compound & system & functional & net spin on the atom (in its Voronoi cell) [electrons] \\
\hline
m-hafnium(IV) oxide & complex formed by interstitial Li and a Lu atom occupying a Hf lattice site, charge +1, spin 1/2, about C1 symmetry, nucleus: O with 1 Li at 1.80 Å, 2 Hf at 2.05 to 2.16 Å and 1 Lu at 2.21 Å, 2.82 Å from the atom with the most spin & r²SCAN on HSE06 geometries & 0.055 \\